Relaxed structures from a DFT study of Ta on Al's site in InAl3P4 (P-43m)

They can include metastable forms and reference structures, such as a clean host or a free molecule. Learned potentials proposed many of the starting structures, and made any amorphous part.

A periodic cell (Al17In6P24Ta, charge +2), relaxed in r2SCAN:
48
Lattice="-5.5794 -5.5794 5.5794 -5.5794 5.5794 5.5794 -5.5794 0 -11.1589" pbc="T T T"
P -7.051 1.459 -7.037
Al -8.338 -2.744 -5.617
In -5.519 -0.017 -5.555
Al -8.404 2.835 -5.541
P -9.697 -4.117 -4.116
P -7.029 -1.453 -4.13
P -9.707 1.457 -4.121
Ta -11.162 -2.77 -2.782
Al -8.319 0.045 -2.827
Al -2.789 -0.015 -2.79
Al -11.158 2.797 -2.79
Al -5.574 2.785 -2.776
P -7.022 -4.117 -1.468
P -4.116 -1.465 -1.459
P -9.671 -1.447 -1.453
P -12.616 1.464 -1.461
P -9.699 4.109 -1.456
P -7.021 1.453 -1.447
Al -8.322 -2.831 0.035
In -11.195 0.03 0.026
In -5.566 -0.014 -0.008
In -0.068 -0.016 -0.027
Al -8.358 2.779 0.001
P -9.683 1.44 1.449
P -9.695 -4.115 1.469
P -12.607 -1.461 1.464
P -7.027 -1.45 1.453
P -4.139 1.461 1.467
P -7.042 4.116 1.456
Al -2.825 -0.033 2.742
Al -5.585 -2.794 2.776
Al -13.916 -0.032 2.838
Al -8.37 -0.023 2.788
Al -11.135 2.785 2.78
Al -5.605 2.785 2.799
P -7.046 -4.112 4.109
P -9.711 -1.451 4.124
P -4.135 -1.461 4.119
P -7.058 1.44 4.13
P -4.137 4.128 4.132
Al -8.42 -2.831 5.544
In -11.171 -0.013 5.582
In -5.551 0.027 5.553
Al -8.382 2.779 5.578
P -7.07 -1.45 7.036
P -9.719 1.452 7.027
P -7.041 4.108 7.037
Al -8.422 0.043 8.408

A periodic cell (Al17In6P24Ta, atomic moments summing to 1.2 μB), relaxed in r2SCAN with forces of up to 0.14 eV/Å left:
48
Lattice="-5.5794 -5.5794 5.5794 -5.5794 5.5794 5.5794 -5.5794 0 -11.1589" pbc="T T T"
P -7.097 1.415 -6.996
Al -8.338 -2.786 -5.598
In -5.568 -0.013 -5.578
Al -8.403 2.791 -5.559
P -9.645 -4.163 -4.159
P -7.027 -1.455 -4.121
P -9.717 1.451 -4.112
Ta -11.161 -2.788 -2.789
Al -5.578 -2.791 -2.786
Al -8.337 0.029 -2.796
Al -2.792 -0.003 -2.789
Al -11.162 2.793 -2.79
P -4.124 -1.458 -1.455
P -12.606 1.451 -1.466
P -7.019 1.474 -1.456
P -9.696 4.12 -1.464
P -7.023 -4.132 -1.449
P -9.636 -1.422 -1.423
Al -8.334 -2.796 0.023
In -11.153 0.007 0.004
In -5.587 -0.008 -0.007
Al -8.367 2.794 -0.002
P -9.693 -4.128 1.449
P -12.603 -1.47 1.441
P -1.465 -1.455 1.462
P -7.028 -1.448 1.473
P -4.142 1.446 1.452
P -9.7 1.464 1.458
P -7.036 4.127 1.455
Al -11.148 -2.792 2.775
Al -5.594 -2.792 2.805
Al -13.915 -0.024 2.791
Al -8.371 0.007 2.789
Al -2.825 -0.023 2.789
Al -5.587 2.789 2.786
P -7.05 -4.127 4.132
P -9.71 -1.451 4.106
P -4.137 -1.47 4.137
P -7.042 1.463 4.123
P -4.134 4.121 4.12
Al -8.408 -2.798 5.56
In -11.152 -0.009 5.581
In -5.586 0.006 5.574
Al -8.373 2.792 5.584
In -5.591 5.568 5.575
P -7.105 -1.42 7.002
P -9.725 1.472 7.036
Al -8.405 0.028 8.374

A periodic cell (Al17In6P24Ta, charge -2, atomic moments summing to 1.3 μB), relaxed in r2SCAN with forces of up to 0.13 eV/Å left:
48
Lattice="-5.5794 -5.5794 5.5794 -5.5794 5.5794 5.5794 -5.5794 0 -11.1589" pbc="T T T"
P -7.05 -1.439 -9.686
P -9.707 -1.488 -6.996
P -7.138 1.425 -7.006
Al -8.314 -2.804 -5.571
In -5.585 0.008 -5.61
Al -8.424 2.78 -5.585
In -11.139 -5.558 -5.544
In -11.176 -0.03 -5.546
P -9.61 -4.137 -4.134
P -7.005 -1.454 -4.119
P -9.718 1.438 -4.102
Ta -11.183 -2.798 -2.791
Al -8.336 0.002 -2.79
Al -2.79 0.01 -2.79
Al -11.166 2.782 -2.791
P -7.004 -4.13 -1.45
P -4.115 -1.451 -1.452
P -12.604 1.433 -1.47
P -7.027 1.482 -1.459
P -9.691 4.135 -1.479
P -9.606 -1.458 -1.45
Al -8.318 -2.788 0.01
In -11.125 -0.039 -0.037
In -5.595 -0.001 -0.01
Al -8.376 2.807 -0.008
P -9.691 -4.121 1.438
P -12.615 -1.48 1.411
P -7.025 -1.442 1.485
P -4.157 1.448 1.452
P -9.703 1.467 1.451
P -7.043 4.135 1.451
Al -11.161 -2.785 2.762
Al -5.592 -2.791 2.82
Al -13.894 -0.015 2.773
Al -8.37 0.026 2.789
Al -2.841 -0.013 2.805
Al -11.143 2.793 2.794
Al -5.597 2.786 2.787
P -7.054 -4.126 4.146
P -9.718 -1.448 4.089
P -7.034 1.459 4.132
P -4.156 4.121 4.116
Al -8.419 -2.797 5.569
In -11.139 -0.001 5.583
Al -8.359 2.798 5.591
P -7.147 -1.435 7.012
P -9.723 1.487 7.04
Al -8.405 0.014 8.373

A periodic cell (Al17In6P24Ta, charge -2, atomic moments summing to 1.8 μB), relaxed in r2SCAN with forces of up to 0.10 eV/Å left:
48
Lattice="-5.5794 -5.5794 5.5794 -5.5794 5.5794 5.5794 -5.5794 0 -11.1589" pbc="T T T"
P -7.041 -1.437 -9.689
P -9.7 -1.479 -7.013
P -7.134 1.431 -6.979
In -11.147 -5.557 -5.562
Al -8.323 -2.812 -5.594
In -5.588 0.023 -5.599
Al -8.418 2.768 -5.563
P -9.614 -4.137 -4.172
P -7.02 -1.464 -4.125
P -9.727 1.429 -4.105
Ta -11.165 -2.814 -2.783
Al -5.579 -2.789 -2.786
Al -8.358 -0.009 -2.785
Al -2.792 -0.001 -2.788
Al -11.161 2.774 -2.791
P -12.591 1.429 -1.474
P -7.034 1.48 -1.464
P -9.7 4.136 -1.47
P -7.021 -4.126 -1.443
P -9.621 -1.459 -1.415
P -4.125 -1.45 -1.449
Al -8.341 -2.785 0.025
In -11.131 -0.03 -0.014
In -5.602 0.003 -0.008
Al -8.379 2.807 -0.01
P -12.62 -1.474 1.434
P -4.145 1.453 1.442
P -9.695 -4.127 1.453
P -7.019 -1.442 1.492
P -9.703 1.475 1.457
P -7.036 4.135 1.452
Al -11.163 -2.783 2.763
Al -5.58 -2.785 2.817
Al -13.921 0.003 2.775
Al -8.368 0.026 2.791
Al -2.827 0.002 2.804
Al -5.585 2.792 2.787
P -7.047 -4.127 4.129
P -9.72 -1.443 4.086
P -7.036 1.475 4.126
P -4.139 4.116 4.122
Al -8.402 -2.784 5.556
In -11.142 0.003 5.579
In -5.602 -0.032 5.591
Al -8.361 2.807 5.592
P -7.114 -1.455 6.989
P -9.711 1.476 7.041
Al -8.382 -0.007 8.362

A periodic cell (Al17In6P24Ta, charge -4), relaxed in r2SCAN with forces of up to 0.14 eV/Å left:
48
Lattice="-5.5794 -5.5794 5.5794 -5.5794 5.5794 5.5794 -5.5794 0 -11.1589" pbc="T T T"
P -7.033 -1.423 -9.681
P -9.683 -1.484 -6.999
P -7.118 1.462 -7.019
Al -8.307 -2.823 -5.581
In -5.618 0.029 -5.613
Al -8.447 2.761 -5.591
In -11.11 -5.527 -5.539
P -9.636 -4.074 -4.115
P -7.003 -1.482 -4.111
P -9.718 1.418 -4.101
Ta -11.159 -2.787 -2.754
Al -8.342 -0.011 -2.789
Al -2.791 0.011 -2.791
Al -11.164 2.764 -2.797
P -4.119 -1.451 -1.452
P -12.607 1.416 -1.488
P -7.033 1.494 -1.467
P -9.708 4.147 -1.484
P -7.002 -4.142 -1.437
P -9.6 -1.474 -1.438
Al -8.314 -2.8 0.015
In -11.121 -0.046 -0.037
In -5.613 -0.009 -0.015
Al -8.388 2.823 -0.022
P -9.688 -4.12 1.442
P -12.643 -1.483 1.412
P -4.168 1.445 1.44
P -7.026 -1.451 1.5
P -9.702 1.488 1.456
P -7.042 4.131 1.451
Al -11.163 -2.773 2.746
Al -5.579 -2.783 2.829
Al -13.924 0.011 2.758
Al -8.369 0.031 2.786
Al -2.83 0.008 2.813
Al -11.148 2.786 2.805
Al -5.596 2.788 2.781
P -7.057 -4.121 4.136
P -9.711 -1.451 4.078
P -7.039 1.481 4.128
P -4.163 4.114 4.11
Al -8.416 -2.793 5.568
In -5.624 -0.06 5.616
In -11.13 -0.011 5.587
Al -8.35 2.821 5.6
P -7.108 -1.51 7.042
P -9.71 1.491 7.04
Al -8.391 -0.019 8.344

A periodic cell (Al17In6P24Ta, charge -4, atomic moments summing to 1.3 μB), relaxed in r2SCAN with forces of up to 0.13 eV/Å left:
48
Lattice="-5.5794 -5.5794 5.5794 -5.5794 5.5794 5.5794 -5.5794 0 -11.1589" pbc="T T T"
P -7.032 -1.426 -9.69
P -9.674 -1.49 -7.018
P -7.172 1.444 -6.963
In -11.131 -5.535 -5.555
Al -8.295 -2.817 -5.593
In -5.58 0.048 -5.621
Al -8.446 2.773 -5.552
P -9.611 -4.098 -4.164
P -7.003 -1.458 -4.126
P -9.742 1.411 -4.1
Ta -11.181 -2.828 -2.756
Al -8.363 -0.02 -2.789
Al -2.796 0.001 -2.787
Al -11.167 2.76 -2.79
P -12.586 1.407 -1.473
P -7.05 1.483 -1.463
P -9.704 4.139 -1.477
P -7.016 -4.121 -1.434
P -9.605 -1.485 -1.414
P -4.119 -1.45 -1.445
Al -8.329 -2.791 0.042
In -11.115 -0.053 -0.021
In -5.606 0.005 -0.019
Al -8.391 2.811 -0.012
P -12.64 -1.468 1.431
P -4.154 1.457 1.437
P -9.704 -4.119 1.463
P -7.006 -1.436 1.504
P -9.705 1.476 1.457
P -7.046 4.139 1.45
Al -11.179 -2.775 2.766
Al -5.567 -2.786 2.815
Al -13.928 0.026 2.779
Al -8.366 0.034 2.79
Al -2.825 0.009 2.79
Al -11.151 2.789 2.797
Al -5.598 2.793 2.781
P -7.045 -4.125 4.125
P -9.726 -1.438 4.077
P -7.036 1.475 4.129
P -4.148 4.113 4.117
Al -8.409 -2.79 5.544
In -5.601 -0.057 5.579
In -11.137 0.003 5.582
Al -8.348 2.813 5.594
P -7.109 -1.482 6.983
P -9.697 1.474 7.038
Al -8.369 -0.027 8.356

A periodic cell (Al17In6P24Ta, charge -4, atomic moments summing to 1.8 μB), relaxed in r2SCAN:
48
Lattice="-5.5794 -5.5794 5.5794 -5.5794 5.5794 5.5794 -5.5794 0 -11.1589" pbc="T T T"
P -7.045 -1.444 -9.687
Al -8.388 0.006 -8.347
P -9.712 -1.483 -7.022
P -7.172 1.443 -6.965
Al -8.306 -2.785 -5.605
In -5.591 0.045 -5.633
Al -8.432 2.79 -5.56
In -11.152 -5.517 -5.516
In -11.19 -0.053 -5.536
P -9.553 -4.134 -4.193
P -7.007 -1.447 -4.117
P -9.734 1.434 -4.102
Ta -11.168 -2.898 -2.801
Al -8.368 -0.007 -2.779
Al -2.793 0.006 -2.791
Al -11.163 2.771 -2.791
P -9.637 -1.475 -1.463
P -12.584 1.431 -1.475
P -7.023 1.481 -1.465
P -9.698 4.135 -1.473
P -7.022 -4.129 -1.444
P -4.12 -1.455 -1.447
Al -8.356 -2.779 0.001
In -11.122 -0.064 -0.045
In -5.595 0.015 -0.003
Al -8.384 2.795 -0.011
P -9.692 -4.125 1.447
P -12.612 -1.486 1.44
P -4.137 1.451 1.449
P -7.04 4.128 1.448
P -7.035 -1.436 1.484
P -9.713 1.473 1.458
Al -11.147 -2.788 2.774
Al -5.601 -2.79 2.811
Al -13.922 -0.003 2.769
Al -8.37 0.053 2.79
Al -11.158 2.786 2.798
Al -5.583 2.783 2.787
P -7.055 -4.125 4.131
P -9.708 -1.439 4.092
P -7.026 1.472 4.124
P -4.161 4.135 4.125
Al -8.384 -2.785 5.578
In -11.143 0.014 5.579
Al -8.356 2.787 5.595
P -7.111 -1.461 7.03
P -9.725 1.484 7.048
Al -8.374 0 8.362

A periodic cell (Al17In6P24Ta, charge -3, atomic moments summing to 1.5 μB), relaxed in r2SCAN with forces of up to 0.13 eV/Å left:
48
Lattice="-5.5794 -5.5794 5.5794 -5.5794 5.5794 5.5794 -5.5794 0 -11.1589" pbc="T T T"
P -7.042 -1.432 -9.687
P -9.697 -1.486 -7.009
P -7.148 1.435 -6.977
Al -8.311 -2.809 -5.591
In -5.586 0.023 -5.608
Al -8.429 2.776 -5.568
In -11.138 -5.545 -5.548
P -9.603 -4.12 -4.162
P -7.014 -1.463 -4.123
P -9.73 1.426 -4.104
Ta -11.18 -2.819 -2.782
Al -8.361 -0.019 -2.789
Al -2.793 0.009 -2.789
Al -11.165 2.772 -2.79
P -4.12 -1.449 -1.45
P -12.588 1.419 -1.471
P -7.04 1.478 -1.465
P -9.698 4.139 -1.477
P -7.015 -4.125 -1.442
P -9.615 -1.478 -1.429
Al -8.331 -2.787 0.028
In -11.119 -0.052 -0.023
In -5.599 0.01 -0.011
Al -8.379 2.811 -0.011
P -12.628 -1.479 1.427
P -4.149 1.454 1.444
P -9.698 -4.122 1.451
P -7.016 -1.437 1.492
P -9.701 1.476 1.453
P -7.04 4.138 1.451
Al -11.168 -2.782 2.766
Al -5.582 -2.789 2.815
Al -13.914 0.004 2.773
Al -8.367 0.036 2.79
Al -2.829 0.002 2.804
Al -11.15 2.789 2.795
Al -5.593 2.788 2.785
P -7.049 -4.125 4.134
P -9.723 -1.441 4.082
P -7.034 1.472 4.129
P -4.149 4.118 4.12
Al -8.41 -2.791 5.554
In -11.137 0.009 5.582
In -5.601 -0.044 5.6
Al -8.356 2.805 5.593
P -7.127 -1.458 6.993
P -9.708 1.481 7.042
Al -8.381 -0.009 8.367

A periodic cell (Al17In6P24Ta, charge -3, atomic moments summing to 2 μB), relaxed in r2SCAN:
48
Lattice="-5.5794 -5.5794 5.5794 -5.5794 5.5794 5.5794 -5.5794 0 -11.1589" pbc="T T T"
P -7.041 -1.445 -9.69
P -7.155 1.432 -6.972
Al -8.322 -2.796 -5.599
In -5.594 0.038 -5.62
Al -8.416 2.778 -5.563
In -11.153 -5.538 -5.54
P -9.573 -4.156 -4.195
P -7.018 -1.451 -4.115
P -9.729 1.438 -4.106
Ta -11.157 -2.884 -2.799
Al -5.586 -2.791 -2.785
Al -8.368 0.004 -2.773
Al -2.792 -0.006 -2.789
Al -11.16 2.769 -2.791
P -12.59 1.44 -1.473
P -7.018 1.485 -1.462
P -9.701 4.133 -1.469
P -7.025 -4.129 -1.445
P -9.642 -1.454 -1.447
P -4.125 -1.455 -1.447
Al -8.367 -2.778 -0.004
In -11.129 -0.037 -0.034
In -5.597 0.004 -0.001
Al -8.386 2.797 -0.012
P -9.691 -4.132 1.45
P -12.604 -1.482 1.442
P -4.136 1.449 1.446
P -7.036 4.127 1.449
P -7.038 -1.441 1.484
P -9.709 1.475 1.463
Al -11.144 -2.787 2.768
Al -5.599 -2.784 2.814
Al -13.924 -0.001 2.772
Al -8.37 0.037 2.792
Al -2.813 0.002 2.81
Al -5.576 2.789 2.788
P -7.053 -4.129 4.127
P -4.136 -1.479 4.137
P -9.706 -1.442 4.098
P -7.029 1.475 4.12
P -4.146 4.128 4.12
Al -8.375 -2.778 5.583
In -11.146 0.005 5.578
In -5.612 -0.038 5.613
Al -8.357 2.796 5.595
P -7.101 -1.452 7.026
P -9.728 1.485 7.043
Al -8.377 0.005 8.355

A periodic cell (Al17In6P24Ta, charge -1, atomic moments summing to 1.5 μB), relaxed in r2SCAN with forces of up to 0.12 eV/Å left:
48
Lattice="-5.5794 -5.5794 5.5794 -5.5794 5.5794 5.5794 -5.5794 0 -11.1589" pbc="T T T"
P -9.713 -1.482 -7.001
P -7.127 1.422 -7.005
In -11.155 -5.569 -5.557
Al -8.322 -2.799 -5.579
In -5.584 0.007 -5.602
Al -8.419 2.776 -5.578
P -9.615 -4.153 -4.15
P -7.009 -1.454 -4.119
P -9.72 1.441 -4.105
Ta -11.163 -2.798 -2.788
Al -8.335 0.014 -2.791
Al -2.791 0.004 -2.79
Al -11.164 2.785 -2.79
P -7.01 -4.132 -1.452
P -4.12 -1.452 -1.453
P -12.605 1.44 -1.471
P -7.02 1.482 -1.46
P -9.694 4.131 -1.473
P -9.608 -1.439 -1.437
Al -8.326 -2.79 0.011
In -11.135 -0.02 -0.026
In -5.595 -0.004 -0.007
Al -8.374 2.802 -0.009
P -9.689 -4.125 1.441
P -12.607 -1.477 1.419
P -7.027 -1.447 1.482
P -1.471 -1.444 1.471
P -4.151 1.447 1.453
P -9.699 1.463 1.452
P -7.038 4.131 1.452
Al -11.153 -2.787 2.761
Al -5.594 -2.788 2.819
Al -13.901 -0.018 2.776
Al -8.369 0.017 2.792
Al -2.84 -0.017 2.807
Al -11.147 2.789 2.791
Al -5.591 2.79 2.788
P -7.055 -4.125 4.142
P -9.715 -1.451 4.095
P -7.038 1.465 4.128
P -4.15 4.123 4.121
Al -8.415 -2.788 5.572
In -11.144 -0.005 5.582
In -5.601 -0.019 5.601
Al -8.367 2.799 5.589
P -7.129 -1.434 7.014
P -9.725 1.483 7.04
Al -8.407 0.014 8.368

A periodic cell (Al17In6P24Ta, charge +1, atomic moments summing to 0.6 μB), relaxed in r2SCAN with forces of up to 0.15 eV/Å left:
48
Lattice="-5.5794 -5.5794 5.5794 -5.5794 5.5794 5.5794 -5.5794 0 -11.1589" pbc="T T T"
P -7.096 1.429 -7.026
P -9.717 4.133 -7.019
Al -8.331 -2.769 -5.613
In -11.144 0 -5.587
In -5.527 -0.008 -5.587
Al -8.403 2.806 -5.551
P -9.64 -4.146 -4.137
P -7.015 -1.444 -4.147
P -9.714 1.451 -4.119
Ta -11.16 -2.787 -2.791
Al -8.313 0.042 -2.822
Al -2.786 -0.016 -2.795
Al -11.161 2.79 -2.793
P -7.011 -4.132 -1.462
P -4.115 -1.469 -1.466
P -9.622 -1.44 -1.46
P -12.606 1.45 -1.465
P -7.009 1.463 -1.46
P -9.689 4.111 -1.472
Al -8.317 -2.816 0.022
In -11.168 0.001 -0.003
In -5.576 -0.02 -0.016
In -0.046 -0.008 -0.004
Al -8.356 2.781 -0.008
P -9.684 -4.126 1.449
P -12.596 -1.473 1.442
P -9.687 1.44 1.439
P -7.027 -1.45 1.459
P -4.146 1.444 1.456
P -7.035 4.111 1.456
Al -11.14 -2.797 2.78
Al -5.599 -2.797 2.789
Al -13.899 -0.035 2.807
Al -8.369 -0.012 2.788
Al -2.835 -0.037 2.766
Al -11.142 2.782 2.773
Al -5.591 2.782 2.801
P -7.052 -4.125 4.124
P -9.709 -1.456 4.113
P -4.141 -1.477 4.128
P -7.047 1.439 4.134
Al -8.418 -2.817 5.553
In -11.158 -0.018 5.582
Al -8.379 2.778 5.58
P -7.11 -1.436 7.028
P -9.729 1.463 7.033
P -7.046 4.114 7.039
Al -8.422 0.04 8.39

A periodic cell (Al35In12P48Ta, charge +2), relaxed in r2SCAN with forces of up to 0.12 eV/Å left:
96
Lattice="5.5794 11.1589 5.5794 5.5794 5.5794 -11.1589 -5.5794 11.1589 -5.5794" pbc="T T T"
Al 2.825 16.706 -13.897
P 4.102 12.622 -12.608
P 1.447 15.279 -12.606
P 4.119 23.789 -12.608
In -0.021 11.174 -11.153
Al 2.792 13.957 -11.137
In 0.048 16.716 -11.107
In 5.581 16.755 -11.146
Al 2.825 19.499 -11.108
P 4.114 9.712 -9.695
P 1.447 12.624 -9.695
P 7.032 12.645 -9.688
P -1.47 15.298 -9.705
P 4.12 15.301 -9.7
P 1.451 18.211 -9.676
P 7.032 18.213 -9.698
P 4.124 20.881 -9.698
P 7.036 23.785 -9.688
Ta 5.576 8.376 -8.358
Al -2.801 11.172 -8.371
Al -0.003 13.973 -8.359
Al 5.575 13.982 -8.361
Al 8.351 16.743 -8.377
Al 5.572 19.53 -8.364
Al 2.78 22.312 -8.356
Al 8.361 22.314 -8.368
Al 5.571 25.101 -8.364
Al 2.745 11.211 -8.314
Al 2.795 16.744 -8.349
P 4.097 7.045 -7.028
P 1.438 9.717 -7.028
P 7.037 9.721 -7.024
P -1.469 12.631 -7.038
P 4.112 12.649 -7.036
P 1.444 15.302 -7.026
P 7.027 15.302 -7.024
P 4.107 18.219 -7.031
P 1.446 20.872 -7.021
P 7.02 20.879 -7.026
P 4.106 23.787 -7.038
Al -2.799 8.375 -5.567
In -0.008 11.193 -5.565
Al -2.758 14.01 -5.614
Al 2.776 13.979 -5.565
Al 8.35 13.95 -5.585
In 11.093 16.718 -5.622
In 0 16.77 -5.577
In 5.558 16.756 -5.584
Al 2.778 19.542 -5.565
Al 8.32 19.5 -5.613
Al 2.741 8.432 -5.528
In 5.511 11.221 -5.532
P 1.442 7.048 -4.122
P -1.456 9.714 -4.124
P 4.119 9.713 -4.104
P -4.111 12.622 -4.118
P 1.46 12.628 -4.117
P 7.037 12.618 -4.116
P -1.451 15.295 -4.119
P 4.122 15.299 -4.12
P 9.696 15.28 -4.123
P 1.454 18.206 -4.11
P 7.022 18.211 -4.112
P 4.115 20.878 -4.116
Al 2.79 5.604 -2.791
Al -0.002 8.387 -2.776
Al 5.573 8.383 -2.762
Al 2.776 11.174 -2.77
Al 0.013 13.962 -2.784
Al 5.563 13.958 -2.787
Al 2.783 16.745 -2.783
Al 8.321 16.706 -2.829
Al -0.004 19.541 -2.792
Al 5.555 19.542 -2.783
P 1.447 4.14 -1.463
P 4.107 7.053 -1.451
P -1.459 12.635 -1.457
P 4.115 12.627 -1.454
P 1.451 15.294 -1.45
P 4.105 18.215 -1.455
P 1.446 9.716 -1.443
P 7.021 15.295 -1.448
P 1.454 20.88 -1.441
In 0.05 5.643 -0.032
Al 2.794 8.396 0.007
In 5.573 11.179 0.006
Al 2.784 13.959 0.001
Al 8.358 13.956 -0.002
In 0.005 16.752 0.003
In 5.557 16.758 -0.004
P 4.124 9.721 1.464
P 7.033 12.635 1.464
P 4.117 15.295 1.455
Al 2.824 5.629 2.753
Al 5.573 13.966 2.775
P 4.109 12.639 4.107

A periodic cell (Al35In12P48Ta, atomic moments summing to 1.2 μB), relaxed in r2SCAN:
96
Lattice="5.5794 11.1589 5.5794 5.5794 5.5794 -11.1589 -5.5794 11.1589 -5.5794" pbc="T T T"
Al 0 13.952 -13.948
P 4.112 12.619 -12.621
P 1.455 15.286 -12.613
In -0.004 11.166 -11.162
Al 2.789 13.952 -11.159
In -0.003 16.738 -11.151
Al 2.819 19.526 -11.136
P 4.077 9.727 -9.731
P 1.448 12.628 -9.708
P -1.463 15.281 -9.701
P 4.129 15.283 -9.708
P 1.461 18.197 -9.701
P 4.139 20.869 -9.694
P 7.039 23.778 -9.697
Ta 5.583 8.364 -8.366
Al 2.764 11.174 -8.368
Al 5.581 13.946 -8.371
Al 0.001 13.956 -8.376
Al 2.792 16.733 -8.372
Al 5.581 19.525 -8.369
Al 2.789 22.314 -8.366
P -1.445 12.615 -7.055
P 4.062 7.006 -7.011
P 1.449 9.704 -7.034
P 7.09 9.731 -7.005
P 4.117 12.617 -7.043
P 1.457 15.283 -7.039
P 7.032 15.282 -7.034
P 4.117 18.197 -7.042
P 9.696 18.197 -7.04
P 1.452 20.862 -7.034
P 7.023 20.864 -7.042
P 4.116 23.781 -7.04
In -0.007 5.587 -5.578
Al -2.788 8.367 -5.578
Al 2.761 8.37 -5.558
In 0.002 11.166 -5.581
In 5.577 11.171 -5.574
Al 2.79 13.948 -5.582
Al -2.761 13.953 -5.602
Al 8.369 13.951 -5.579
In 0.006 16.745 -5.586
In 5.573 16.741 -5.583
Al 2.79 19.528 -5.582
Al 8.343 19.523 -5.597
P 1.445 7.03 -4.106
P -1.44 9.693 -4.131
P 4.125 9.7 -4.129
P -4.063 12.587 -4.149
P 1.464 12.614 -4.122
P 7.04 12.621 -4.115
P -1.443 15.286 -4.13
P 4.122 15.28 -4.128
P 9.704 15.285 -4.126
P 1.463 18.194 -4.124
P 7.03 18.191 -4.123
P 4.127 20.862 -4.13
Al -0.001 2.789 -2.789
Al 2.787 5.574 -2.787
Al -0.001 8.365 -2.784
Al 5.58 8.369 -2.792
Al -2.762 11.133 -2.787
Al 2.789 11.148 -2.791
Al 0.006 13.947 -2.792
Al 5.569 13.942 -2.789
Al 2.789 16.732 -2.791
Al 8.339 16.709 -2.791
Al -2.758 16.755 -2.793
Al 0.013 19.534 -2.794
Al 5.577 19.527 -2.791
Al 2.794 22.315 -2.795
P 1.454 4.122 -1.453
P 4.12 7.038 -1.462
P 1.455 9.7 -1.453
P -1.453 12.617 -1.459
P 4.112 12.613 -1.461
P 1.454 15.281 -1.453
P -1.443 18.214 -1.458
P 4.117 18.197 -1.463
P 1.465 20.863 -1.459
P 7.013 15.269 -1.448
In 0.004 5.593 -0.008
Al 2.793 8.369 0.001
In 0.006 11.164 -0.001
In 5.578 11.166 -0.003
Al 2.788 13.947 0.002
Al 8.364 13.947 0.002
In 0.004 16.746 0
P 1.464 7.036 1.459
P 4.13 9.703 1.453
P 1.462 12.614 1.462
P 7.035 12.614 1.46
P 4.124 15.281 1.455
Al 2.792 11.151 2.79
Al 2.787 16.731 2.788
In 5.58 11.158 5.571

A periodic cell (Al35In12P48Ta, charge -1, atomic moments summing to 1.5 μB), relaxed in r2SCAN:
96
Lattice="5.5794 11.1589 5.5794 5.5794 5.5794 -11.1589 -5.5794 11.1589 -5.5794" pbc="T T T"
Al -0.003 13.961 -13.945
P 4.109 12.615 -12.618
P 1.455 15.295 -12.613
In 5.563 11.146 -11.152
In 0.004 11.166 -11.161
Al 2.782 13.952 -11.165
In -0.028 16.764 -11.181
Al 2.826 19.524 -11.152
In 5.575 22.325 -11.157
P 4.036 9.719 -9.732
P 1.448 12.632 -9.707
P -1.46 15.281 -9.702
P 4.134 15.276 -9.712
P 1.461 18.192 -9.714
P 7.044 18.189 -9.69
P 4.138 20.865 -9.687
P 7.032 23.777 -9.693
Ta 5.583 8.387 -8.376
Al 2.753 11.157 -8.374
Al 5.583 13.93 -8.373
Al -0.005 13.952 -8.383
Al 2.786 16.728 -8.384
Al 0.001 19.523 -8.384
Al 5.578 19.527 -8.369
Al 2.79 22.316 -8.365
Al 8.364 22.31 -8.37
P -1.445 12.609 -7.061
P 4.043 7.021 -7.032
P 1.434 9.699 -7.035
P 7.127 9.716 -7.012
P 4.116 12.601 -7.047
P 1.458 15.274 -7.044
P 7.029 15.273 -7.034
P 4.113 18.189 -7.048
P 9.694 18.191 -7.025
P 1.449 20.86 -7.035
P 7.019 20.86 -7.048
P 4.117 23.782 -7.036
In 0.003 5.587 -5.574
Al 2.757 8.353 -5.576
In 5.599 11.146 -5.6
In -5.557 11.182 -5.556
In -0.01 11.157 -5.581
Al -2.756 13.933 -5.585
Al 2.793 13.934 -5.589
Al 8.374 13.953 -5.57
In 0.01 16.738 -5.588
In 5.569 16.734 -5.583
Al 2.79 19.524 -5.585
Al 8.334 19.521 -5.583
P 1.453 7.022 -4.095
P -1.439 9.676 -4.128
P 4.126 9.694 -4.144
P -4.036 12.594 -4.127
P 1.465 12.604 -4.127
P 7.036 12.617 -4.116
P -1.43 15.281 -4.13
P 4.118 15.27 -4.128
P 9.7 15.296 -4.12
P 1.463 18.192 -4.123
P 7.016 18.184 -4.123
P 4.125 20.86 -4.134
Al -0.003 2.784 -2.773
Al 2.784 5.56 -2.779
Al -0.001 8.348 -2.783
Al -2.756 11.142 -2.793
Al 2.793 11.135 -2.8
Al 0.012 13.94 -2.793
Al 5.569 13.933 -2.787
Al -2.747 16.741 -2.784
Al 2.79 16.728 -2.789
Al 8.333 16.723 -2.778
Al 0.017 19.534 -2.787
Al 5.572 19.521 -2.792
Al 2.792 22.31 -2.795
P 4.126 7.031 -1.467
P 1.458 9.688 -1.455
P -1.438 12.612 -1.459
P 4.104 12.607 -1.463
P -1.442 18.22 -1.455
P 4.115 18.19 -1.458
P 1.463 20.862 -1.455
P 1.458 4.112 -1.439
P 1.454 15.28 -1.449
P 7.009 15.257 -1.445
Al 2.792 8.354 0
In 0.013 11.159 -0.003
In 5.574 11.164 -0.002
Al 2.789 13.944 0.006
Al 8.363 13.943 0.009
Al 2.788 19.52 0.003
P 1.468 7.019 1.456
P 4.129 9.695 1.453
P 7.029 12.611 1.464
P 4.128 15.279 1.458
Al 2.798 11.146 2.799
